Computed values

When gaseous B(SH)⁺ (doublet, cation of: (sulfanyl)boron) is calculated with ωB97X-D3(BJ), the B-S distance is 1.693 Å.